crystal & space group & case & theory & result & experiment \\
\hline
CuBeGaSe3 (13-3) & Cc, #9 & - & r²SCAN & surface formation energy 0.45 J m⁻² & - \\
Y3In2Ga3O12 & Ia-3d & - & r²SCANh & computed minimum direct band gap 4.43 eV; density 6.03 g/cc; E_hull (compound itself excluded from the hull) -10 meV/atom & Y3In2Ga3O12 (Ia-3d): band gap 4.96 eV (powder, Cr3+-doped phosphor host) \\
Li2CdGeS4 & Pmn21 & - & r²SCAN+rVV10 & CB to CB+1 separation ΔE at the CBM k-point 0.57 eV; closest approach in energy of the top valence band to the next lower band around the VBM 0.02 eV; smallest principal effective mass of holes 0.73 m_e; highest hole effective mass in any crystal direction 4.30 m_e; abs(E_v↑ − E_v↓) 0.00 eV; splitting between the top two valence bands at the VBM 0.09 eV & - \\
Sr2Sc2O5 & Ima2, #46 & temperature: 300 & r²SCAN & κ_L along c at 300 K (r2SCAN-BTE) 3.59 W m⁻¹ K⁻¹ & - \\